Formula	System	Method	Remark	Result
reaction hfac* + O* → CF3C(O)CC(CF3)O* + OH* on Rh(111)	hfac: hexafluoroacetylacetonate	harmonic transition-state theory on RPBE//rev-vdW-DF2	-	log10 of the forward rate constant in s⁻¹ (200 °C, per site at unit coverages) 3.9; log10 of the forward rate constant in s⁻¹ (300 °C, per site at unit coverages) 5.7; log10 of the forward rate constant in s⁻¹ (400 °C, per site at unit coverages) 6.9; log10 of the backward rate constant in s⁻¹ (300 °C, per site at unit coverages) 5.8
BH2Cl* → BH2* + Cl* on Co(0001)	-	harmonic transition-state theory on RPBE//rev-vdW-DF2	-	log10 of the forward rate constant in s⁻¹ (200 °C) 10.1; log10 of the forward rate constant in s⁻¹ (300 °C) 10.6; log10 of the forward rate constant in s⁻¹ (400 °C) 11.0; log10 of the backward rate constant in s⁻¹ (300 °C, per site at unit coverages) 8.0; log10 of the reaction probability per collision from the gas (300 °C) 0.0
surface reaction SiHF2* → SiF2* + H* on the Ni-terminated δ-Ni2Si(100) surface (axes b < a < c)	-	harmonic transition-state theory on rev-vdW-DF2	this method missed its lab check on barriers	log10 of the forward rate constant in s⁻¹ (200 °C) 10.5; log10 of the forward rate constant in s⁻¹ (300 °C) 11.1; log10 of the forward rate constant in s⁻¹ (400 °C) 11.5
TiF4(ads) + AlCl2(ads) → AlCl2F(ads) + TiF3(ads) on Al-terminated γ-TiAl(110)	-	harmonic transition-state theory on optB88-vdW//rev-vdW-DF2	the same calculation in rev-vdW-DF2 missed its lab check on barriers	log10 of the forward rate constant in s⁻¹ (200 °C, per site at unit coverages) 7.1; log10 of the forward rate constant in s⁻¹ (300 °C, per site at unit coverages) 8.1; log10 of the forward rate constant in s⁻¹ (400 °C, per site at unit coverages) 8.8; log10 of the backward rate constant in s⁻¹ (300 °C, per site at unit coverages) 12.1
the reaction Si3H8* → SiH3SiH2* + SiH3* on Si-terminated C54-TiSi2(111) precovered with 8.8 Si per nm²	1.36 nm² cell	harmonic transition-state theory on RPBE//rev-vdW-DF2	the reactant is unbound in this method, so this means little	log10 of the forward rate constant in s⁻¹ (200 °C) 1.3; log10 of the forward rate constant in s⁻¹ (300 °C) 3.2; log10 of the forward rate constant in s⁻¹ (400 °C) 4.6
reaction Al(acac)(CH3)2* → Al(acac)(CH3)* + CH3* on Mo(321)	acac: acetylacetonate	harmonic transition-state theory on r2SCAN+rVV10//rev-vdW-DF2	the same calculation in rev-vdW-DF2 missed its lab check on barriers; a stray imaginary mode, so a lower structure may lie near; the barrier may be far too high, as the path may not begin at the reactant's lowest pose; no saddle was found on the path	log10 of the forward rate constant in s⁻¹ (200 °C) 6.9; log10 of the forward rate constant in s⁻¹ (300 °C) 8.0; log10 of the forward rate constant in s⁻¹ (400 °C) 8.8; log10 of the backward rate constant in s⁻¹ (300 °C, per site at unit coverages) 3.4; log10 of the reaction probability per collision from the gas (300 °C) 0.0
reaction Mo((CH3)3CN)2(N(CH3)2)(NH)* + H* → Mo((CH3)3CN)2(NH)* + HN(CH3)2* on Mo/N-terminated β-Mo2N(001)	-	harmonic transition-state theory on optB88-vdW//rev-vdW-DF2	the same calculation in rev-vdW-DF2 missed its lab check on barriers; the program warned about an electronic state; the saddle is only one stage's, and another may be higher; DFT didn't follow the whole path	log10 of the forward rate constant in s⁻¹ (200 °C, per site at unit coverages) -5.2; log10 of the forward rate constant in s⁻¹ (300 °C, per site at unit coverages) -2.1; log10 of the forward rate constant in s⁻¹ (400 °C, per site at unit coverages) 0.1; log10 of the backward rate constant in s⁻¹ (300 °C, per site at unit coverages) 1.9
the reaction H2O* + Cl* → HCl* + OH* on Si-terminated TaSi2(10-12)	-	harmonic transition-state theory on optB88-vdW//rev-vdW-DF2	the same calculation in rev-vdW-DF2 missed its lab check on barriers	log10 of the forward rate constant in s⁻¹ (200 °C, per site at unit coverages) 8.3; log10 of the forward rate constant in s⁻¹ (300 °C, per site at unit coverages) 9.0; log10 of the forward rate constant in s⁻¹ (400 °C, per site at unit coverages) 9.4; log10 of the backward rate constant in s⁻¹ (300 °C, per site at unit coverages) 10.8
breakdown of RuCl2(CO)2* into RuCl2(CO)* and CO* on an Ru(0001) surface carrying a preadsorbed O layer of 9.8 atoms per nm²	cell cross-section 1.02 nm^2	harmonic transition-state theory on optB88-vdW//rev-vdW-DF2	the same calculation in rev-vdW-DF2 missed its lab check on clean surfaces' barriers; the barrier may be too high, as the path starts above the reactants' lowest state	log10 of the forward rate constant in s⁻¹ (200 °C) 2.4; log10 of the forward rate constant in s⁻¹ (300 °C) 4.2; log10 of the forward rate constant in s⁻¹ (400 °C) 5.5
the reaction CH3N(CH2)CH2CH2N(CH3)CH3* → CH3N(CH3)CH2CH2NCH3* + CH2* on Ni/Si-terminated NiSi(111)	-	harmonic transition-state theory on RPBE//rev-vdW-DF2	-	log10 of the forward rate constant in s⁻¹ (200 °C) 6.4; log10 of the forward rate constant in s⁻¹ (300 °C) 7.6; log10 of the forward rate constant in s⁻¹ (400 °C) 8.5; log10 of the backward rate constant in s⁻¹ (300 °C, per site at unit coverages) -3.6
N(CH3)2(a) → CH3NCH2(a) + H(a) on NiAl(110)-Al/Ni	-	harmonic transition-state theory on optB88-vdW//rev-vdW-DF2	the same calculation in rev-vdW-DF2 missed its lab check on barriers	log10 of the forward rate constant in s⁻¹ (200 °C) 4.0; log10 of the forward rate constant in s⁻¹ (300 °C) 5.5; log10 of the forward rate constant in s⁻¹ (400 °C) 6.6; log10 of the backward rate constant in s⁻¹ (300 °C, per site at unit coverages) 7.2
the reaction ScCl2* + H* → ScCl* + HCl* on Al/Sc-terminated Al3Sc(111)	-	harmonic transition-state theory on r2SCAN+rVV10//rev-vdW-DF2	the same calculation in rev-vdW-DF2 missed its lab check on barriers; only an estimate, as no saddle converged	log10 of the forward rate constant in s⁻¹ (200 °C, per site at unit coverages) -17.8; log10 of the forward rate constant in s⁻¹ (300 °C, per site at unit coverages) -12.1; log10 of the forward rate constant in s⁻¹ (400 °C, per site at unit coverages) -8.0; log10 of the backward rate constant in s⁻¹ (300 °C, per site at unit coverages) 10.9
the reaction Cu(iPr-amd)* → Cu* + iPr-amd* on Al-terminated θ-CuAl2(001) precovered with 6.6 CH3 per nm²	1.83 nm² cell, iPr-amd: N,N'-diisopropylacetamidinate	harmonic transition-state theory on optB88-vdW//rev-vdW-DF2	the same calculation in rev-vdW-DF2 missed its lab check on clean surfaces' barriers; the surface itself rearranges; the layer rearranges into a higher form than its reference, and a lower one may exist; may be too fast, as any rise to the separated fragments isn't counted	log10 of the forward rate constant in s⁻¹ (200 °C) -0.1; log10 of the forward rate constant in s⁻¹ (300 °C) 2.1; log10 of the forward rate constant in s⁻¹ (400 °C) 3.7; log10 of the reaction probability per collision from the gas (300 °C, if the layer doesn't block it) 0.0
CH2C(O)CHC(O)CHO* + O* → CH2C(O)CHC(O)CO* + OH* on Cu(111)	-	harmonic transition-state theory on optB88-vdW//rev-vdW-DF2	the same calculation in rev-vdW-DF2 missed its lab check on barriers	log10 of the forward rate constant in s⁻¹ (200 °C, per site at unit coverages) 5.7; log10 of the forward rate constant in s⁻¹ (300 °C, per site at unit coverages) 7.1; log10 of the forward rate constant in s⁻¹ (400 °C, per site at unit coverages) 8.1; log10 of the backward rate constant in s⁻¹ (300 °C, per site at unit coverages) 5.6
CHC(a) → C2(a) + H(a) on TiN(100)-N/Ti	-	harmonic transition-state theory on r2SCAN+rVV10//rev-vdW-DF2	the same calculation in rev-vdW-DF2 missed its lab check on barriers	log10 of the forward rate constant in s⁻¹ (200 °C) -8.5; log10 of the forward rate constant in s⁻¹ (300 °C) -4.9; log10 of the forward rate constant in s⁻¹ (400 °C) -2.4; log10 of the backward rate constant in s⁻¹ (300 °C, per site at unit coverages) 7.1
scission of surface-bound CHC(C)C into surface-bound CCC and CH on Ni(111)	-	harmonic transition-state theory on RPBE//rev-vdW-DF2	-	log10 of the forward rate constant in s⁻¹ (200 °C) 7.4; log10 of the forward rate constant in s⁻¹ (300 °C) 8.5; log10 of the forward rate constant in s⁻¹ (400 °C) 9.3; log10 of the backward rate constant in s⁻¹ (300 °C, per site at unit coverages) 3.9
the reaction SiClCH3* → CH3* + SiCl* on Si-terminated PtSi(011) (axes b < a < c)	-	harmonic transition-state theory on rev-vdW-DF2	this method missed its lab check on barriers	log10 of the forward rate constant in s⁻¹ (200 °C) 1.0; log10 of the forward rate constant in s⁻¹ (300 °C) 3.1; log10 of the forward rate constant in s⁻¹ (400 °C) 4.5; log10 of the backward rate constant in s⁻¹ (300 °C, per site at unit coverages) -1.5
SiFI* → SiF* + I* on the Si-terminated tetragonal MoSi2(112) surface	-	harmonic transition-state theory on rev-vdW-DF2	this method missed its lab check on barriers	log10 of the forward rate constant in s⁻¹ (200 °C) 11.8; log10 of the forward rate constant in s⁻¹ (300 °C) 11.9; log10 of the forward rate constant in s⁻¹ (400 °C) 11.9
CH2CHCH2(a) → CH2CH(a) + CH2(a), CoSi(100), Co/Si termination	-	harmonic transition-state theory on RPBE//rev-vdW-DF2	the barrier may be too low, as DFT didn't follow the whole path	log10 of the forward rate constant in s⁻¹ (200 °C) 1.1; log10 of the forward rate constant in s⁻¹ (300 °C) 3.2; log10 of the forward rate constant in s⁻¹ (400 °C) 4.7; log10 of the backward rate constant in s⁻¹ (300 °C, per site at unit coverages) 6.5
bond scission in SiH2I2* yielding SiH2I* + I* on Si-terminated CoSi2(111) after adsorption of an additional 16.1 Si atoms nm⁻²	cell cross-section 1.12 nm^2	harmonic transition-state theory on rev-vdW-DF2	this method missed its lab check on clean surfaces' barriers	log10 of the forward rate constant in s⁻¹ (200 °C) 8.2; log10 of the forward rate constant in s⁻¹ (300 °C) 8.9; log10 of the forward rate constant in s⁻¹ (400 °C) 9.4; log10 of the backward rate constant in s⁻¹ (300 °C, per site at unit coverages) -0.6; log10 of the reaction probability per collision from the gas (300 °C) -3.7
CHNH(a) → CNH(a) + H(a) on the Si-terminated (111) face of NiSi2	-	harmonic transition-state theory on rev-vdW-DF2	this method missed its lab check on barriers	log10 of the forward rate constant in s⁻¹ (200 °C) 2.8; log10 of the forward rate constant in s⁻¹ (300 °C) 4.6; log10 of the forward rate constant in s⁻¹ (400 °C) 5.9; log10 of the backward rate constant in s⁻¹ (300 °C, per site at unit coverages) 9.0
dissociation of TiBr4* into TiBr3* and Br* on the Si-terminated TiSi(210) surface (lattice parameters b < c < a)	-	harmonic transition-state theory on optB88-vdW//rev-vdW-DF2	the same calculation in rev-vdW-DF2 missed its lab check on barriers	log10 of the forward rate constant in s⁻¹ (200 °C) 11.7; log10 of the forward rate constant in s⁻¹ (300 °C) 11.8; log10 of the forward rate constant in s⁻¹ (400 °C) 11.9; log10 of the backward rate constant in s⁻¹ (300 °C, per site at unit coverages) 8.7; log10 of the reaction probability per collision from the gas (300 °C) 0.0
the reaction Me-amd* → CH3CNCH3* + CH3N* on Ru/Si-terminated CsCl-type RuSi(110)	Me-amd: N,N'-dimethylacetamidinate	harmonic transition-state theory on rev-vdW-DF2	this method missed its lab check on barriers	log10 of the forward rate constant in s⁻¹ (200 °C) -0.7; log10 of the forward rate constant in s⁻¹ (300 °C) 1.6; log10 of the forward rate constant in s⁻¹ (400 °C) 3.2; log10 of the backward rate constant in s⁻¹ (300 °C, per site at unit coverages) -0.2
reaction Si2H6* + Br* → SiH3SiH2* + HBr* on Si-terminated tetragonal WSi2(112)	-	harmonic transition-state theory on RPBE//rev-vdW-DF2	a lower path, on which other bonds change too, may exist	log10 of the forward rate constant in s⁻¹ (200 °C, per site at unit coverages) -3.3; log10 of the forward rate constant in s⁻¹ (300 °C, per site at unit coverages) -0.7; log10 of the forward rate constant in s⁻¹ (400 °C, per site at unit coverages) 1.2; log10 of the backward rate constant in s⁻¹ (300 °C, per site at unit coverages) 4.6